Calculated properties

[ωB97M-V//r2SCAN+rVV10] OH/a-SiO2 (4.1 F nm⁻²), associative (non-dissociative) adsorption at 0.69 nm⁻² (remark: not checked against measurements; one small patch, and a learned potential made the glass; the surface is metastable, as it has a lower form): adsorbate binding energy Eb (more negative = stronger binding) = -0.16 eV
[HSE06-D3//r2SCAN+rVV10] Si2Cl6 on 1 ML H-capped Si(110) (one H atop each top Si), associative (non-dissociative) adsorption at 0.80 nm⁻² (remark: not checked against measurements): adsorbate binding energy Eb (more negative = stronger binding) = -0.55 eV